compound  system  theory  mean Al-Al anchoring bond length, pre-kick [angstrom]  pre-kick Al-F surface-attachment bond length [angstrom]  QTAIM charge of the kicked Al atom prior to the kick [e]  average net atomic charge (Bader) per Al atom bonded to it before the recoil is applied [e]  average net atomic charge (Bader) per F atom bonded to it before the recoil is applied [e]
initially bare Al(100), then modified (added F: 0.8 per nm²)  recoil ejection of Al from the surface, kick along the outward normal to the Al atom, which has 8 Al-Al and 1 Al-F bonds to the surface and lies 1.16 Å below the highest atom, 1.27 nm² cell at 0 K  r²SCAN  2.86  1.87  0.55  0.06  -0.98